Task: estimate the HSE06 result for O on N's site next to a vacancy of N in BN (F-43m) (charge +1, spin 1/2, about Cs symmetry, nucleus: B with 4 N at 1.54 to 1.57 Å, 2.3 Å from the atom with the most spin, mean of 2 alike) (remark: this charge is never the stable one; in a test radical the isotropic part was over 25% off the all-electron value).
Answer: isotropic ¹¹B hyperfine coupling constant 16.2 MHz and dipolar hyperfine coupling T of ¹¹B (A∥ = a_iso + 2T) 0.96 MHz